Relaxed structures from a DFT study of Ru substituting for Al at the coincidence interface of Al-terminated θ-CuAl2(001) with two sheets of graphene

They can include metastable forms and reference structures, such as a clean host or a free molecule. Learned potentials proposed many of the starting structures, and made any amorphous part.

A periodic cell (Al59C80Cu30Ru), relaxed in r2SCAN+rVV10 with the first 58 atoms held:
170
Lattice="5.9905 5.9905 0 -11.981 5.9905 0 -0.4196 -0.4196 19.7198" pbc="T T T"
C -1.664 1.918 14.944
C -3.055 2.309 14.935
C 0.729 2.502 14.941
C -0.66 2.914 14.92
C -5.859 3.106 14.927
C -7.25 3.51 14.918
C -1.061 4.307 14.917
C -2.451 4.716 14.936
C -7.655 4.902 14.927
C -9.041 5.315 14.938
C -0.06 5.302 14.94
C -5.254 5.507 14.93
C 3.722 5.499 14.941
C 2.335 5.91 14.925
C -2.864 6.102 14.932
C -4.254 6.506 14.918
C -9.45 6.704 14.92
C -10.842 7.105 14.925
C 1.934 7.302 14.92
C -8.452 7.706 14.935
C 0.545 7.71 14.938
C -4.659 7.897 14.932
C -6.044 8.309 14.936
C -2.257 8.504 14.942
C -8.843 9.097 14.944
C -6.454 9.7 14.917
C -7.846 10.1 14.92
C -5.459 10.701 14.94
C -1.261 0.516 14.996
C 1.737 3.51 14.996
C -3.456 3.708 14.985
C -4.858 4.113 14.963
C 1.332 4.911 14.953
C -6.648 5.902 14.963
C -11.84 6.102 14.953
C -0.46 6.701 14.998
C -1.862 7.109 14.981
C -7.053 7.305 14.985
C -3.652 8.898 14.981
C -4.059 10.301 14.998
Cu -1.098 0.675 17.244
Cu 1.895 3.673 17.244
Cu -3.961 3.789 17.232
Cu -6.971 6.799 17.232
Cu -0.973 6.787 17.231
Cu -3.974 9.788 17.231
Al -3.086 1.701 18.49
Al -6.033 2.825 18.484
Al -0.11 2.755 18.494
Al -7.935 4.728 18.484
Al -1.942 4.727 18.487
Al 3.975 4.66 18.494
Al -10.982 5.792 18.486
Al -4.933 5.828 18.483
Al 1.022 5.769 18.486
Al -9.06 7.675 18.49
Al -3.03 7.73 18.478
Al -6.034 8.819 18.487
Al 1.433 2.102 1.116
Al -1.557 3.226 1.089
Al -5.64 5.144 1.081
Al 0.347 5.112 1.103
Al -8.636 6.229 1.098
Al -2.657 6.231 1.101
Al 3.328 6.192 1.122
Al -4.547 8.125 1.111
Al 1.456 8.106 1.101
Al -7.537 9.226 1.114
Al -1.524 9.22 1.091
Al -5.64 11.114 1.098
Cu -0.625 1.181 2.266
Cu 2.401 4.148 2.311
Cu -3.616 4.171 2.278
Cu -6.603 7.194 2.295
Cu -0.604 7.151 2.279
Cu -3.583 10.16 2.251
Al -2.678 2.141 3.444
Al -7.563 5.117 3.445
Al -2.637 8.095 3.431
Al -5.641 3.18 3.47
Al 0.324 3.196 3.461
Al -1.599 5.126 3.473
Al 4.444 5.133 3.519
Al -4.603 6.199 3.48
Al 1.42 6.163 3.49
Al -8.712 8.048 3.481
Al -5.636 9.239 3.498
Al -10.666 6.1 3.567
Cu -3.531 10.072 4.635
Cu -0.707 1.244 4.66
Cu 2.327 4.108 4.694
Cu -3.651 4.17 4.675
Cu -6.661 7.118 4.676
Cu -0.612 7.123 4.672
Ru -5.838 10.907 5.611
Al 1.369 2.049 5.809
Al -1.614 3.247 5.839
Al -5.692 5.109 5.842
Al -8.732 6.164 5.785
Al -2.713 6.225 5.832
Al 1.438 8.06 5.844
Al -4.678 8.167 5.839
Al -1.536 9.163 5.821
Al 0.32 5.091 5.855
Al 3.378 6.096 5.869
Al -7.575 9.192 5.859
Cu -0.695 1.198 7.084
Cu -3.655 4.15 7.13
Cu -0.639 7.132 7.125
Cu -6.662 7.153 7.146
Cu -3.59 10.079 7.051
Cu 2.37 4.117 7.174
Al -10.714 6.036 7.861
Al -8.847 7.915 8.013
Al -2.749 2.05 8.092
Al 0.286 3.209 8.085
Al -5.757 3.259 8.065
Al -7.614 5.099 8.08
Al -1.558 5.058 8.085
Al 4.513 5.083 8.067
Al -4.577 6.233 8.093
Al 1.418 6.194 8.124
Al -2.721 8.055 8.081
Al -5.663 9.264 8.07
C -1.189 0.495 11.619
C -0.186 1.498 11.613
C -2.986 2.292 11.606
C -4.38 2.697 11.608
C -0.59 2.891 11.61
C -1.983 3.296 11.607
C -7.18 3.491 11.622
C 1.806 3.491 11.611
C 0.413 3.895 11.611
C -4.784 4.09 11.617
C -6.177 4.494 11.623
C 2.81 4.494 11.612
C -2.388 4.688 11.606
C -3.781 5.093 11.613
C -8.977 5.288 11.605
C 0.009 5.287 11.609
C -10.37 5.692 11.607
C -1.384 5.692 11.607
C -6.581 5.886 11.613
C 2.406 5.886 11.611
C -7.974 6.291 11.602
C 1.012 6.291 11.604
C -4.185 6.486 11.618
C -5.577 6.89 11.611
C 3.409 6.889 11.615
C -10.775 7.085 11.609
C -1.789 7.086 11.618
C -3.181 7.489 11.624
C -8.378 7.684 11.6
C 0.607 7.685 11.608
C -9.771 8.088 11.606
C -0.785 8.089 11.617
C -5.982 8.283 11.607
C -7.374 8.688 11.606
C -3.585 8.882 11.619
C -4.978 9.287 11.612
C -2.582 9.885 11.616
C -7.778 10.08 11.614
C -5.383 10.68 11.616
C -6.775 11.083 11.62
Cu -1.048 0.734 19.602
Cu 1.954 3.728 19.625
Cu -4.006 3.765 19.604
Cu -6.999 6.769 19.608
Cu -1.007 6.756 19.607
Cu -3.997 9.749 19.591

A periodic cell (Al59C80Cu30Ru), relaxed in r2SCAN+rVV10 with the first 58 atoms held:
170
Lattice="5.9905 5.9905 0 -11.981 5.9905 0 -0.4196 -0.4196 19.7198" pbc="T T T"
C -1.664 1.918 14.944
C -3.055 2.309 14.935
C 0.729 2.502 14.941
C -0.66 2.914 14.92
C -5.859 3.106 14.927
C -7.25 3.51 14.918
C -1.061 4.307 14.917
C -2.451 4.716 14.936
C -7.655 4.902 14.927
C -9.041 5.315 14.938
C -0.06 5.302 14.94
C -5.254 5.507 14.93
C 3.722 5.499 14.941
C 2.335 5.91 14.925
C -2.864 6.102 14.932
C -4.254 6.506 14.918
C -9.45 6.704 14.92
C -10.842 7.105 14.925
C 1.934 7.302 14.92
C -8.452 7.706 14.935
C 0.545 7.71 14.938
C -4.659 7.897 14.932
C -6.044 8.309 14.936
C -2.257 8.504 14.942
C -8.843 9.097 14.944
C -6.454 9.7 14.917
C -7.846 10.1 14.92
C -5.459 10.701 14.94
C -1.261 0.516 14.996
C 1.737 3.51 14.996
C -3.456 3.708 14.985
C -4.858 4.113 14.963
C 1.332 4.911 14.953
C -6.648 5.902 14.963
C -11.84 6.102 14.953
C -0.46 6.701 14.998
C -1.862 7.109 14.981
C -7.053 7.305 14.985
C -3.652 8.898 14.981
C -4.059 10.301 14.998
Cu -1.098 0.675 17.244
Cu 1.895 3.673 17.244
Cu -3.961 3.789 17.232
Cu -6.971 6.799 17.232
Cu -0.973 6.787 17.231
Cu -3.974 9.788 17.231
Al -3.086 1.701 18.49
Al -6.033 2.825 18.484
Al -0.11 2.755 18.494
Al -7.935 4.728 18.484
Al -1.942 4.727 18.487
Al 3.975 4.66 18.494
Al -10.982 5.792 18.486
Al -4.933 5.828 18.483
Al 1.022 5.769 18.486
Al -9.06 7.675 18.49
Al -3.03 7.73 18.478
Al -6.034 8.819 18.487
Al 1.441 2.111 1.112
Al -1.537 3.206 1.095
Al -5.62 5.124 1.077
Al 0.331 5.129 1.095
Al -8.629 6.237 1.102
Al -2.635 6.248 1.101
Al 3.344 6.207 1.121
Al -4.531 8.139 1.111
Al 1.476 8.124 1.103
Al -7.549 9.207 1.088
Al -1.54 9.236 1.1
Al -5.652 11.096 1.123
Cu -6.57 7.166 2.248
Cu -0.591 1.153 2.312
Cu -3.56 4.188 2.28
Cu 2.38 4.177 2.261
Cu -0.581 7.197 2.28
Cu -3.604 10.189 2.299
Al -7.515 5.151 3.443
Al -4.509 6.211 3.433
Al 1.44 6.247 3.441
Al -2.585 2.153 3.495
Al -5.58 3.229 3.472
Al 0.371 3.232 3.461
Al 4.429 5.108 3.512
Al -1.54 5.177 3.474
Al -10.462 6.295 3.482
Al -2.617 8.179 3.481
Al -5.652 9.212 3.5
Al -8.51 8.243 3.564
Cu -6.486 7.107 4.635
Cu -0.531 1.234 4.698
Cu -3.535 4.183 4.679
Cu 2.328 4.269 4.65
Cu -0.59 7.227 4.674
Cu -3.53 10.234 4.679
Ru -7.335 9.425 5.602
Al -4.483 2.125 5.843
Al 1.53 2.191 5.806
Al -5.578 5.108 5.819
Al 0.331 5.186 5.828
Al -8.567 6.309 5.785
Al -2.642 6.281 5.84
Al -4.579 8.246 5.841
Al -1.523 9.264 5.847
Al -1.505 3.241 5.868
Al 3.474 6.173 5.862
Al -5.602 11.142 5.862
Cu -6.494 7.161 7.046
Cu -3.544 4.197 7.135
Cu 2.393 4.26 7.072
Cu -0.574 7.228 7.126
Cu -3.566 10.23 7.15
Cu -0.535 1.2 7.182
Al -8.442 8.295 7.856
Al -10.315 6.422 8.014
Al -2.655 2.093 8.104
Al -5.671 3.338 8.066
Al 0.391 3.291 8.083
Al 4.503 5.033 8.057
Al -1.462 5.129 8.084
Al -7.509 5.199 8.085
Al -4.469 6.289 8.081
Al 1.477 6.265 8.115
Al -2.654 8.143 8.095
Al -5.666 9.221 8.082
C -1.181 0.549 11.617
C -2.574 0.953 11.615
C -0.178 1.553 11.611
C -2.979 2.346 11.607
C -4.372 2.751 11.609
C -0.583 2.946 11.61
C -1.975 3.35 11.607
C -7.172 3.545 11.622
C 1.814 3.545 11.615
C -8.565 3.949 11.616
C 0.421 3.949 11.613
C -4.777 4.144 11.617
C -6.169 4.548 11.624
C 2.818 4.548 11.617
C -2.38 4.743 11.606
C -3.773 5.148 11.614
C -8.969 5.342 11.605
C 0.017 5.342 11.611
C -10.363 5.746 11.602
C -1.376 5.747 11.608
C -6.573 5.941 11.617
C 2.414 5.94 11.613
C -7.966 6.346 11.606
C 1.02 6.345 11.606
C -4.177 6.54 11.619
C -5.57 6.944 11.615
C -10.767 7.14 11.606
C -1.781 7.14 11.619
C -3.174 7.544 11.624
C -8.371 7.739 11.608
C 0.615 7.739 11.609
C -9.763 8.143 11.61
C -0.778 8.143 11.617
C -5.975 8.337 11.612
C -7.367 8.742 11.613
C -3.578 8.937 11.618
C -4.971 9.341 11.611
C -7.771 10.134 11.618
C -5.375 10.734 11.612
C -6.768 11.138 11.618
Cu -1.038 0.727 19.623
Cu 1.948 3.736 19.602
Cu -3.99 3.768 19.605
Cu -6.988 6.761 19.586
Cu -1.003 6.77 19.607
Cu -4.002 9.757 19.614

A slab (Al59C80Cu30Ru), relaxed in r2SCAN+rVV10 with the first 58 atoms held:
170
Lattice="5.9905 5.9905 0 -11.981 5.9905 0 0 0 29.23" pbc="T T F"
C -1.664 1.918 9.841
C -3.055 2.309 9.832
C 0.729 2.502 9.838
C -0.66 2.914 9.816
C -5.859 3.106 9.823
C -1.061 4.307 9.814
C -2.451 4.716 9.832
C -7.655 4.902 9.823
C 1.332 4.911 9.85
C -9.041 5.315 9.835
C -0.06 5.302 9.836
C -5.254 5.507 9.826
C 3.722 5.499 9.838
C 2.335 5.91 9.822
C -11.84 6.102 9.85
C -2.864 6.102 9.829
C -4.254 6.506 9.815
C -9.45 6.704 9.817
C -10.842 7.105 9.822
C 1.934 7.302 9.817
C -8.452 7.706 9.832
C 0.545 7.71 9.835
C -4.659 7.897 9.829
C -6.044 8.309 9.832
C -2.257 8.504 9.838
C -8.843 9.097 9.841
C -1.26 9.5 9.814
C -6.454 9.7 9.814
C -7.846 10.1 9.816
C -5.459 10.701 9.836
C 1.737 3.51 9.893
C -3.456 3.708 9.882
C -4.858 4.113 9.86
C -6.648 5.902 9.86
C 4.729 6.506 9.893
C -0.46 6.701 9.895
C -1.862 7.109 9.878
C -7.053 7.305 9.882
C -3.652 8.898 9.878
C -4.059 10.301 9.895
Cu -1.098 0.675 12.141
Cu 1.895 3.673 12.141
Cu -3.961 3.789 12.129
Cu -6.971 6.799 12.129
Cu -0.973 6.787 12.128
Cu -3.974 9.788 12.128
Al -3.086 1.701 13.387
Al -0.11 2.755 13.391
Al -7.935 4.728 13.38
Al -1.942 4.727 13.384
Al 3.975 4.66 13.391
Al -10.982 5.792 13.383
Al -4.933 5.828 13.38
Al 1.022 5.769 13.383
Al -9.06 7.675 13.387
Al -3.03 7.73 13.375
Al -6.034 8.819 13.384
Al -0.043 8.815 13.38
C 1.092 1.219 6.484
C -0.301 1.622 6.484
C 2.095 2.221 6.485
C -3.101 2.417 6.484
C -4.495 2.82 6.484
C -0.705 3.016 6.483
C -2.098 3.42 6.484
C 1.691 3.615 6.486
C 0.298 4.018 6.484
C -4.898 4.214 6.485
C 4.087 4.214 6.484
C -6.292 4.617 6.484
C 2.694 4.618 6.484
C -2.502 4.813 6.484
C -3.895 5.217 6.484
C 5.09 5.217 6.485
C -9.092 5.412 6.484
C -0.106 5.412 6.485
C -10.485 5.816 6.483
C -1.499 5.816 6.485
C -6.695 6.011 6.485
C 2.29 6.011 6.483
C -8.089 6.415 6.484
C 0.897 6.415 6.484
C -4.299 6.61 6.484
C 4.686 6.61 6.486
C -5.693 7.014 6.484
C 3.293 7.014 6.484
C -1.903 7.209 6.486
C -3.297 7.613 6.486
C -8.492 7.808 6.484
C 0.493 7.808 6.484
C -0.9 8.212 6.484
C -6.096 8.407 6.484
C -7.49 8.811 6.483
C -3.7 9.006 6.486
C -5.093 9.41 6.485
C -1.304 9.605 6.484
C -2.697 10.009 6.485
C -5.497 10.803 6.485
Cu -1.041 0.732 14.526
Cu 1.954 3.729 14.529
Cu -3.997 3.765 14.501
Cu -6.997 6.763 14.5
Cu -1.003 6.759 14.497
Cu -4.001 9.757 14.497
Al 1.007 1.698 15.735
Al -1.964 2.788 15.718
Al -6.054 4.71 15.7
Al -0.067 4.694 15.725
Al -9.051 5.813 15.695
Al -3.058 5.809 15.708
Al 2.923 5.772 15.734
Al -4.958 7.702 15.708
Al 1.047 7.695 15.694
Al -7.969 8.794 15.717
Al -1.951 8.807 15.702
Al -6.069 10.692 15.723
Cu -1.026 0.749 16.945
Cu -4.003 3.75 16.9
Cu 1.972 3.741 16.947
Cu -7.013 6.755 16.901
Cu -1.005 6.754 16.882
Cu -4.005 9.752 16.884
Al -3.045 1.713 18.103
Al -7.945 4.724 18.067
Al -1.947 4.695 18.059
Al -10.972 5.794 18.099
Al -4.989 5.771 18.09
Al 1.027 5.778 18.099
Al -9.043 7.711 18.113
Al -3.06 7.696 18.055
Al -6.064 8.805 18.058
Al -0.04 8.799 18.064
Al -0.036 2.763 18.157
Al 3.99 4.726 18.153
Cu -4.004 3.749 19.3
Cu -7.01 6.751 19.3
Cu -1 6.775 19.251
Cu -3.98 9.755 19.255
Cu -1.024 0.749 19.368
Cu 1.976 3.744 19.371
Al -3.026 5.804 20.328
Al -4.96 7.726 20.322
Al -9.044 5.825 20.421
Al 1.063 7.699 20.411
Al -1.812 8.935 20.374
Al -1.982 2.8 20.497
Al -0.093 4.729 20.457
Al -7.964 8.766 20.506
Al -6.035 10.657 20.454
Al 0.98 1.714 20.594
Al 2.937 5.738 20.594
Al -5.813 4.949 20.727
Cu -1.05 6.848 21.654
Cu -3.91 9.68 21.661
Cu -3.943 3.801 21.8
Cu -6.971 6.807 21.802
Cu -1.047 0.755 21.864
Cu 1.976 3.719 21.871
Ru -4.22 6.546 22.33
Al -0.33 3.066 22.713
Al 4.284 4.446 22.718
Al -7.911 4.763 22.714
Al -9.15 7.518 22.728
Al 2.747 7.604 22.72
Al 0.009 8.834 22.716
Al -10.989 5.621 22.804
Al 0.861 5.754 22.809
Al -2.145 5.053 22.933
Al -5.733 8.606 22.925
Al -2.585 8.152 23.119

A slab (Al59C80Cu30Ru), relaxed in r2SCAN+rVV10 with the first 58 atoms held:
170
Lattice="5.9905 5.9905 0 -11.981 5.9905 0 0 0 29.23" pbc="T T F"
C -1.664 1.918 9.841
C -3.055 2.309 9.832
C 0.729 2.502 9.838
C -0.66 2.914 9.816
C -5.859 3.106 9.823
C -1.061 4.307 9.814
C -2.451 4.716 9.832
C -7.655 4.902 9.823
C 1.332 4.911 9.85
C -9.041 5.315 9.835
C -0.06 5.302 9.836
C -5.254 5.507 9.826
C 3.722 5.499 9.838
C 2.335 5.91 9.822
C -11.84 6.102 9.85
C -2.864 6.102 9.829
C -4.254 6.506 9.815
C -9.45 6.704 9.817
C -10.842 7.105 9.822
C 1.934 7.302 9.817
C -8.452 7.706 9.832
C 0.545 7.71 9.835
C -4.659 7.897 9.829
C -6.044 8.309 9.832
C -2.257 8.504 9.838
C -8.843 9.097 9.841
C -1.26 9.5 9.814
C -6.454 9.7 9.814
C -7.846 10.1 9.816
C -5.459 10.701 9.836
C 1.737 3.51 9.893
C -3.456 3.708 9.882
C -4.858 4.113 9.86
C -6.648 5.902 9.86
C 4.729 6.506 9.893
C -0.46 6.701 9.895
C -1.862 7.109 9.878
C -7.053 7.305 9.882
C -3.652 8.898 9.878
C -4.059 10.301 9.895
Cu -1.098 0.675 12.141
Cu 1.895 3.673 12.141
Cu -3.961 3.789 12.129
Cu -6.971 6.799 12.129
Cu -0.973 6.787 12.128
Cu -3.974 9.788 12.128
Al -3.086 1.701 13.387
Al -0.11 2.755 13.391
Al -7.935 4.728 13.38
Al -1.942 4.727 13.384
Al 3.975 4.66 13.391
Al -10.982 5.792 13.383
Al -4.933 5.828 13.38
Al 1.022 5.769 13.383
Al -9.06 7.675 13.387
Al -3.03 7.73 13.375
Al -6.034 8.819 13.384
Al -0.043 8.815 13.38
C 1.078 1.185 6.484
C -0.315 1.589 6.485
C 2.081 2.188 6.485
C -3.115 2.383 6.485
C -4.508 2.787 6.485
C -0.719 2.982 6.484
C -2.112 3.386 6.484
C 1.677 3.581 6.486
C 0.284 3.985 6.485
C -4.912 4.18 6.485
C 4.074 4.18 6.484
C -6.306 4.584 6.485
C 2.68 4.584 6.485
C -2.516 4.779 6.485
C -3.909 5.183 6.485
C 5.076 5.183 6.485
C -9.105 5.378 6.484
C -0.12 5.379 6.485
C -10.499 5.782 6.484
C -1.513 5.782 6.486
C -6.709 5.978 6.486
C 2.276 5.978 6.484
C -8.103 6.381 6.485
C 0.883 6.381 6.484
C -4.313 6.577 6.484
C 4.673 6.577 6.486
C -5.706 6.98 6.485
C 3.279 6.98 6.485
C -1.917 7.176 6.486
C -3.31 7.579 6.486
C -8.506 7.775 6.484
C 0.479 7.775 6.485
C -0.914 8.178 6.485
C -6.11 8.374 6.485
C -7.504 8.777 6.483
C -3.714 8.973 6.487
C -5.107 9.376 6.485
C -1.318 9.572 6.484
C -2.711 9.975 6.485
C -5.511 10.77 6.485
Cu -1.042 0.725 14.515
Cu 1.943 3.728 14.518
Cu -3.997 3.76 14.485
Cu -7.001 6.766 14.485
Cu -1.009 6.768 14.512
Cu -3.993 9.752 14.514
Al 1.016 1.672 15.719
Al -1.958 2.788 15.69
Al -6.044 4.721 15.694
Al -0.089 4.713 15.715
Al -9.047 5.792 15.724
Al -3.063 5.808 15.715
Al 2.89 5.788 15.72
Al -4.955 7.7 15.716
Al 1.024 7.704 15.722
Al -7.972 8.802 15.7
Al -1.944 8.817 15.738
Al -6.054 10.677 15.71
Cu -1.037 0.727 16.905
Cu -3.998 3.745 16.865
Cu 1.941 3.736 16.91
Cu -7.015 6.761 16.87
Cu -1.03 6.772 16.919
Cu -3.994 9.733 16.921
Al -3.057 1.68 18.053
Al -0.075 2.749 18.101
Al -7.944 4.718 18.121
Al -1.986 4.694 18.064
Al 3.961 4.697 18.1
Al -10.979 5.742 18.106
Al 0.965 5.773 18.114
Al -3.134 7.629 18.096
Al -9.079 7.711 18.063
Al -6.078 8.775 18.065
Al -0.058 8.814 18.113
Al -5.091 5.672 18.178
Cu -3.943 3.662 19.248
Cu -1.026 0.701 19.299
Cu 1.917 3.748 19.31
Cu -1.086 6.696 19.304
Cu -7.105 6.815 19.261
Cu -4.074 9.679 19.302
Ru -6.258 4.478 20.213
Al -1.95 2.748 20.442
Al -3.151 5.745 20.411
Al -5.029 7.622 20.415
Al 1.026 1.65 20.48
Al -0.118 4.693 20.493
Al -9.015 5.677 20.475
Al 2.863 5.806 20.475
Al 0.901 7.746 20.465
Al -8.021 8.811 20.454
Al -2.007 8.766 20.484
Al -6.081 10.647 20.483
Cu -1.045 0.704 21.746
Cu -4.012 3.673 21.658
Cu -7.101 6.759 21.671
Cu 1.918 3.736 21.765
Cu -1.084 6.732 21.781
Cu -4.036 9.684 21.777
Al -5.155 5.612 22.466
Al -3.284 7.491 22.636
Al -3.091 1.689 22.728
Al -0.19 2.826 22.696
Al 4.048 4.596 22.698
Al -7.903 4.68 22.695
Al -2.046 4.67 22.702
Al -10.946 5.775 22.733
Al 1.038 5.86 22.714
Al -9.13 7.633 22.713
Al -6.087 8.729 22.712
Al -0.1 8.861 22.686
